GW (G0W0 from PBEsol) gives Al5 Ga1 N6 (space group P31m, No. 157) ((11$\bar{2}$0)-plane biaxial strain: +2%) a calculated band gap of 4.88 eV.
PBE0@PBE predicts that ordered Sn$_{0.25}$Si$_{0.75}$O$_{2}$ (space group C2, No. 5) (at 9 GPa) has a calculated band gap of 5.91 eV.
PBEsol gives Cu4In3AlO8 (space group P2/m) a calculated band gap of 0.55 eV.
rev-vdW-DF2 predicts that Ge8S2Se5Te (space group Pm) has a calculated band gap of 0.64 eV.